a bilayer of α-In2Se3-type Al2Te3 (fourfold side down) midway between AbBcA BcCaB and AbBcA CaAbC stacking, sites lettered from the bottom, anions in capitals by LDA (remark: not checked against measurements; rough, as the gap is nearly or fully closed) -> energy relative to AbBcA BcCaB stacking 25.80 meV per unit cell, interlayer spacing between the facing atomic planes 3.461 Å, electrostatic potential step (vacuum above minus below) -2060.6 mV